Simulation summary

Fe2Co2NiIrAl2 [P-4m2] by r2SCAN meta-GGA => lightness in the CIE L*a*b* color space 79, CIE 1976 a* coordinate -2, CIELAB b* -3, CIELAB chroma C* 4
Ca1 Cu1 Se3 Sr1 [#63] by r2SCAN+rVV10 => bare intraband plasma frequency ħω_p 1.86 eV, minimum unscreened ħω_p over polarizations 1.24 eV, ħω of the lowest plasmon 1.30 eV, extent of the optically clear region above the plasmon energy 0.00 eV, solar absorptance of an opaque sample 74 %, luminous transmittance of a 10 nm thick film 92 %